DFT results

Within transition-state theory on r²SCAN+rVV10, dicarbonyl(cyclopentadienyl)(ethyl)ruthenium adsorbed on disordered RuO2 on Ru(0001) with an OH density of 3.8 nm⁻² (ruthenium native-oxide model) (10 Pa gas pressure, 1.57 nm² cell) (remark: not checked against measurements; one patch of a glass that a learned potential made) is found to have a log10 θeq of the intact molecule at 250 °C, neglecting reactions of -4.1.

The reaction [C4H9S]* + Ru(acac)2(CO)2 → [C4H9S]Ru(acac)2(CO)* + CO (Ru(acac)2(CO)2 = bis(acetylacetonato)dicarbonylruthenium) at a full inhibitor layer of butanethiol (bound by BuSH → C4H9S* + ½ H2; 5.7 per nm²), less one molecule per cell, on clean Ru(0001) (10 Pa gas pressure, 1.57 nm² cell) was studied in transition-state theory on optB88-vdW//r²SCAN+rVV10 (remark: not checked against measurements; from a constrained structure, not a true saddle; the final products' energy is unknown; with estimated vibrations), where its log10(r_net / s⁻¹) per site at 150 °C, competing reactions neglected equals -47.2, its log10(r_net / s⁻¹) per site at 250 °C, competing reactions neglected equals -38.9 and its log10(r_net / s⁻¹) per site at 350 °C, competing reactions neglected equals -33.2.

The reaction [C5H4N]* + MoF6 → F* + [C5H4N]MoF5* at a full inhibitor layer of pyridine (bound by pyridine → C5H4N* + ½ H2; 4.6 per nm²) on bare Mo(110) (1.54 nm² cell, gas at 10 Pa) was studied in transition-state theory on optB88-vdW//r²SCAN+rVV10 (remark: not checked against measurements; each molecule is taken to wait as the bound ion; from a constrained structure, not a true saddle; the adsorbed precursor is ionized, so this holds only at about one per cell; the product can fall back, so it assumes a further step that takes 1 s; with estimated vibrations), where its log10(r_net / s⁻¹) per site at 250 °C, competing reactions neglected equals -11.8, its log10(r_net / s⁻¹) per site at 400 °C, competing reactions neglected equals -9.4 and its log10(r_net / s⁻¹) per site at 550 °C, competing reactions neglected equals -7.8.

Within transition-state theory on rev-vdW-DF2//r²SCAN+rVV10, the reaction Mo(PhEt)(PhEt·H)* + H2 → MoH(PhEt)(PhEt·H)* + H* (with that H on an atom that held the fragment) on methylated amorphous SiO2 (a model of SiOCH), with 2.8 Si-CH3 and 1.4 OH per nm², carrying the product of O-H* + Mo(PhEt)2 → O-Mo(PhEt)(PhEt·H)* (10 Pa gas pressure, 1.45 nm² cell) (remark: not checked against measurements; a lower path may exist; one patch of a glass that a learned potential made; the precursor's own reaction is doubtful; the slab may have a lower form; with estimated vibrations) is found to have a log10 of the rate constant from the adsorbed state in s⁻¹ at 250 °C of -0.2.

Within optB88-vdW//r²SCAN+rVV10, the reaction HfCl4 → HfCl3* + Cl* at a full inhibitor layer of 1,3-diisopropylimidazol-2-ylidene (bound by IiPr → IiPr*; 1.3 per nm²) on bare Cu(111) (1.48 nm² cell) (remark: not checked against measurements; the top may be a constrained point on the way into the layer) is found to have a ΔE‡ relative to the separated reactants of -0.39 eV and a TS energy on the inhibited surface relative to that on the uninhibited surface, each at its best site of 0.32 eV.

The reaction N-[C6H12BO2]* + Hf(NMe2)4 → N-Hf(NMe2)3* + [C6H12BO2]NMe2 (Hf(NMe2)4 = tetrakis(dimethylamido)hafnium) at a full inhibitor layer of pinacolborane (bound by HBpin + H* → BC6H12O2* + H2; 1.7 per nm²) on amorphous Si3N4 with 4.3 NH2 and 4.3 NH per 100 Å² of surface (10 Pa gas pressure, 1.16 nm² cell) was studied in transition-state theory on optB88-vdW//r²SCAN+rVV10 (remark: not checked against measurements; its edge-sharing tetrahedra may be unusually reactive; one patch of a glass that a learned potential made; the slab has a lower form; with estimated vibrations), where its log10 of the rate constant from the adsorbed state in s⁻¹ at 250 °C equals -13.6.

Within transition-state theory on optB88-vdW//r²SCAN+rVV10, the reaction MoO2Cl2 → MoO2Cl* + Cl* at a full inhibitor layer of butanoic acid (bound by nPrCOOH → C4H7O2* + ½ H2; 5.6 per nm²) on clean TiN (100) facet (10 Pa gas pressure, 1.78 nm² cell) (remark: not checked against measurements; from a constrained structure, not a true saddle; its electronic state is in doubt; the adsorbed precursor is ionized, so this holds only at about one per cell; with estimated vibrations) is found to have an Arrhenius parameter Ea for the rate constant from the adsorbed state at 400 °C of 3.20 eV and a log10 of the rate constant from the adsorbed state in s⁻¹ at 400 °C of -13.4.

Within transition-state theory on r²SCAN+rVV10, the reaction MoO2Cl2 → MoO2Cl* + Cl* at a full inhibitor layer of butylphosphonic acid (bound by BuPO3H2 → PC4H10O3* + H*; 3.8 per nm²), less one molecule per cell, on clean C54-TiSi2(001) (10 Pa gas pressure, 1.57 nm² cell) (remark: not checked against measurements; from a constrained structure, not a true saddle; no saddle was found; the slab has a lower form; with estimated vibrations) is found to have a log10 of the reaction probability per surface collision at 400 °C of 0.0.

The reaction HfCpCl3 → HfCl3* + C5H5* (HfCpCl3 = trichloro(cyclopentadienyl)hafnium) on bare Co(0001) (0.84 nm² cell, gas at 10 Pa) was studied in transition-state theory on rev-vdW-DF2//r²SCAN+rVV10 (remark: this method missed its lab check on sticking probabilities; crowded by its periodic images; from a constrained structure, not a true saddle; the product can fall back, so it assumes a further step that takes 1 s; with estimated vibrations), where its log10(r_net / s⁻¹) per site at 150 °C, competing reactions neglected equals 2.9, its log10(r_net / s⁻¹) per site at 250 °C, competing reactions neglected equals 3.9, its log10(r_net / s⁻¹) per site at 350 °C, competing reactions neglected equals 2.8 and its log10(r_net / s⁻¹) per site at 450 °C, competing reactions neglected equals 0.6.

The reaction Mo(cht)(CO)3 → Mo(cht)(CO)2* + CO (Mo(cht)(CO)3 = tricarbonyl(cycloheptatriene)molybdenum) on hydroxylated monoclinic ZrO2(-111), with 4.5 bridging OH per nm² (1.33 nm² cell) was studied in optB88-vdW//r²SCAN+rVV10 (remark: r2SCAN+rVV10 missed its lab check on barriers; a lower, reacted state exists; includes a rearrangement of the surface; the saddle may be that of another motion), where its ETS − EIS, with the adsorbed state as initial state (IS) equals 1.88 eV.

Within transition-state theory on rev-vdW-DF2//r²SCAN+rVV10 (no better than guessing on published processes), the initial uptake of tricarbonyl(2,3-dimethylbutadiene)ruthenium with no inhibitor on TiN(111), with a full layer of NH in the places of the next N versus methylated amorphous SiO2 (a model of SiOCH), with 2.8 Si-CH3 and 1.4 OH per nm² (gas-phase precursor at a pressure of 10 Pa) (remark: this method missed its lab check on sticking probabilities; first steps on ideal surfaces, not a film's selectivity; one patch of a glass that a learned potential made; the limits are for a further step that takes 1 s or no time; the slab may have a lower form; this approach missed its lab check on selectivity; uptake on NH-covered TiN may be too low; uptake on SiOCH may be too low) is found to have a lower limit of log10 of the uptake rate on NH-covered TiN over that on SiOCH (150 °C) of -12.4, a lower limit of log10 of the uptake rate on NH-covered TiN over that on SiOCH (250 °C) of -12.2, a lower limit of log10 of the uptake rate on NH-covered TiN over that on SiOCH (350 °C) of -11.9, a upper limit of log10 of the uptake rate on NH-covered TiN over that on SiOCH (150 °C) of -2.7, a upper limit of log10 of the uptake rate on NH-covered TiN over that on SiOCH (250 °C) of 0.5 and a upper limit of log10 of the uptake rate on NH-covered TiN over that on SiOCH (350 °C) of 1.3.

The reaction Ru(EtCp)2 → Ru(EtCp)* + EtCp* (Ru(EtCp)2 = bis(ethylcyclopentadienyl)ruthenium) on clean Ta(110) (10 Pa gas pressure, 1.23 nm² cell) was studied in transition-state theory on r²SCAN+rVV10 (remark: this method missed its lab check on sticking probabilities; a higher saddle may lie on the way; the adsorbed molecule has a nearly broken bond), where its Arrhenius parameter Ea for the rate constant from the adsorbed state at 250 °C equals 0.84 eV, its log₁₀ of the Arrhenius prefactor for the surface reaction starting from the adsorbed state, in s⁻¹, at 250 °C equals 13.9 and its log10 of the rate constant from the adsorbed state in s⁻¹ at 250 °C equals 5.8.

Bis(acetylacetonato)dioxomolybdenum adsorbed on a full inhibitor layer of (dimethylamino)trimethylsilane (bound by SiMe3(NMe2) + H* → SiC3H9* + C2H7N; 2.7 per nm²) on amorphous Al2O3 with 7.2 OH per nm² (1.11 nm² cell, gas at 10 Pa) was studied in transition-state theory on HSE06-D3(BJ)//r²SCAN+rVV10 (remark: not checked against measurements; one patch of a glass that a learned potential made; the slab has a lower form; with estimated vibrations), where its log10 θeq of the intact molecule at 250 °C, neglecting reactions equals -5.9.

The reaction [C4H9S]* + HfCl4 → Cl* + [C4H9S]HfCl3 at a full inhibitor layer of butanethiol (bound by BuSH → C4H9S* + ½ H2; 5.7 per nm²) on clean Ir(111) (10 Pa gas pressure, 1.59 nm² cell) was studied in transition-state theory on r²SCAN+rVV10 (remark: not checked against measurements; with estimated vibrations), where its Arrhenius activation energy for desorption of the gaseous product at 250 °C equals 1.00 eV, its log₁₀ of the Arrhenius prefactor for desorption of the gaseous reaction product, in s⁻¹, at 250 °C equals 19.4 and its log10 of the rate coefficient for desorption of the gaseous product in s⁻¹ at 250 °C equals 9.8.

Within RPBE//r²SCAN+rVV10, the reaction Ru(EtCp)(NC4H4) → Ru(EtCp)* + NC4H4* (Ru(EtCp)(NC4H4) = (ethylcyclopentadienyl)(pyrrolyl)ruthenium) on bare Pt(111) (1.07 nm² cell) (remark: not checked against measurements; its electronic state is in doubt) is found to have a reaction energy with the products still adsorbed and the surface annealed, referenced to the separated reactants of 0.17 eV.

Within rev-vdW-DF2//r²SCAN+rVV10, the reaction C5H7N2* + H2 → IMe + H* at a full inhibitor layer of 1,3-dimethylimidazol-2-ylidene (bound by IMe → C5H7N2* + ½ H2; 3.4 per nm²) on clean W(110) (1.48 nm² periodic slab model) (remark: r2SCAN+rVV10 missed its lab check on layers' densities and losses) is found to have a reaction energy to the adsorbed products, relative to the separated reactants of -0.27 eV, a reaction energy from the separated reactants to the separated products of 1.46 eV and a desorption energy E_des of the gas-phase product of 1.73 eV.